Computed values

| compound | symmetry | case | functional | remark | result |
|---|---|---|---|---|---|
| CaAuAl4Ge2 | R-3m | neutral Ge vacancy, 32-atom cell | TASK | - | density of states within about 0.4 eV of the Fermi level 0.152 states/eV per atom |
| orthorhombic Ni10Al2Se3S | Amm2 | - | LDA | - | density of states within about 0.4 eV of the Fermi level 0.562 states/eV per atom |
| tetragonal Mg7Au2In | I4/mmm | - | AM05 | - | density of states within about 0.4 eV of the Fermi level 0.373 states/eV per atom |
| 1T-TaS2 | - | point defect La(Ta), 1 in 9 | BEEF-vdW | - | density of states within about 0.4 eV of the Fermi level 0.487 states/eV per atom |
| orthorhombic Ta3MoSi2 | Fmm2 | - | r2SCAN+SOC | - | density of states within about 0.4 eV of the Fermi level 0.619 states/eV per atom |
| orthorhombic Pt13Ni3 | Amm2 | neutral point defect v(Pt) (site 6 of 7), 32-atom cell | r²SCAN | - | density of states within about 0.4 eV of the Fermi level 1.068 states/eV per atom; spin polarisation near the Fermi level -27.52 %; net spin moment of the cell 14.81 μB; largest spin moment on one atom 1.185 μB |
| tetragonal IrNi2Ge | P4/mmm | neutral point defect v(Ge), 32-atom cell | BEEF-vdW | doubtful: the cells may be in different spin or electronic states, so their differences needn't come from the stated change | density of states within about 0.4 eV of the Fermi level 1.007 states/eV per atom; net spin moment of the cell 4.228 μB |
| tetragonal Cs2HgF5 | P4/mmm | point defect Al(Hg), 1 in 4 | HSE | doubtful: the cells may differ in a second way, such as a distortion that only some of them made, so their differences needn't come from the stated change | density of states within about 0.4 eV of the Fermi level 0.253 states/eV per atom |
| 1T-TiSe2 | P-3m1 | Re substituting for Ti, 11.1% Re | rVV10 | - | density of states within about 0.4 eV of the Fermi level 0.451 states/eV per atom; spin polarisation near the Fermi level -1.48 % |
| trigonal FeSeF | P3m1 | - | LDA | - | density of states within about 0.4 eV of the Fermi level 1.003 states/eV per atom; spin polarisation near the Fermi level -38.04 %; largest spin moment on one atom 2.885 μB |
| rhombohedral BaHf4S8 | R-3m | neutral point defect Hf(i), 26-atom cell | GGA-PBEsol | doubtful: this method may have relaxed the cell to another structure than the given one | density of states within about 0.4 eV of the Fermi level 0.383 states/eV per atom |
| GdIn | R-3m | - | GGA-PBEsol | doubtful | density of states within about 0.4 eV of the Fermi level 1.739 states/eV per atom |
| tetragonal Mo4Ge3Si5 | P4mm | - | GGA-PBEsol | - | density of states within about 0.4 eV of the Fermi level 0.167 states/eV per atom |
| hexagonal Sc3Zr3MnSb2 | P-62m | - | HSE | - | density of states within about 0.4 eV of the Fermi level 0.581 states/eV per atom; spin polarisation near the Fermi level 57.82 %; shear modulus (Hill average) 46.24 GPa; Young's modulus (Hill average) 116.9 GPa; elastic constant C11 152.4 GPa; elastic constant C12 74.31 GPa |
| Heusler MnCo2Ge | - | point defect Ag(Ge), 1 in 8 | r²SCAN | - | density of states within about 0.4 eV of the Fermi level 0.487 states/eV per atom; spin polarisation near the Fermi level 18.15 %; net spin moment of the cell 41.76 μB; largest spin moment on one atom 3.324 μB |
| TiFe3C | Pm-3m | Nb substituting for Ti, 1 in 8 | rMS-RPBEl | - | density of states within about 0.4 eV of the Fermi level 0.552 states/eV per atom |
| trigonal Zr3Se2Te4 | P-3m1 | - | SG4 | - | density of states within about 0.4 eV of the Fermi level 0.314 states/eV per atom |
| Ra2YMoO6 | Fm-3m | neutral Y-on-Ra antisite, 30-atom cell | GGA-PBEsol | - | density of states within about 0.4 eV of the Fermi level 0.434 states/eV per atom |
| tetragonal NiSi2 | I4/mmm | under -0.75% of biaxial strain in the (001) plane | GGA-PBEsol | - | density of states within about 0.4 eV of the Fermi level 0.288 states/eV per atom |
| hexagonal Ti3C2Si | P6_3/mmc | - | r²SCAN | - | density of states within about 0.4 eV of the Fermi level 0.303 states/eV per atom |
| W2MoN3 | P-6m2 | neutral W-on-Mo antisite, 24-atom cell | GGA-PBEsol | - | density of states within about 0.4 eV of the Fermi level 0.477 states/eV per atom |
| orthorhombic Sc4S3 | Cmmm | point defect Se(S) (site 1 of 2), 1 in 12 | LDA | - | density of states within about 0.4 eV of the Fermi level 0.578 states/eV per atom |
| monoclinic Sr7Ca3 | C2/m | - | rVV10 | - | density of states within about 0.4 eV of the Fermi level 1.354 states/eV per atom |
| rhombohedral Hf3FeCo8 | R3m | - | TM | - | density of states within about 0.4 eV of the Fermi level 1.112 states/eV per atom; spin polarisation near the Fermi level -47.42 %; largest spin moment on one atom 2.738 μB |
| La2Pd2Pb | P4/mbm | - | AM05 | - | density of states within about 0.4 eV of the Fermi level 0.610 states/eV per atom |
| tetragonal Mn2B | I4/mcm | - | SOGGA | - | density of states within about 0.4 eV of the Fermi level 0.959 states/eV per atom |
| trigonal Cu2Al3 | P-3m1 | point defect Hf(Cu), 1 in 12 | r²SCAN | - | density of states within about 0.4 eV of the Fermi level 0.270 states/eV per atom |
| tetragonal Ba2AgAu4Sb3 | P-4m2 | - | MS-B86bl | - | density of states within about 0.4 eV of the Fermi level 0.319 states/eV per atom |
| trigonal MgAl23N16As8 | P3m1 | - | OFR2 | - | density of states within about 0.4 eV of the Fermi level 0.082 states/eV per atom |
| tetragonal Hf2GaAs3 | P-4m2 | point defect Hg(Ga), 1 in 8 | r2SCAN+SOC | - | density of states within about 0.4 eV of the Fermi level 0.332 states/eV per atom |
| hexagonal Zr5RuSb3 | P6_3/mcm | neutral point defect v(Sb), 36-atom cell | optB88-vdW | - | density of states within about 0.4 eV of the Fermi level 0.786 states/eV per atom |
| SrAuSbSe3 | P21/m | neutral Au vacancy, 24-atom cell | r2SCAN+rVV10 | - | density of states within about 0.4 eV of the Fermi level 0.098 states/eV per atom |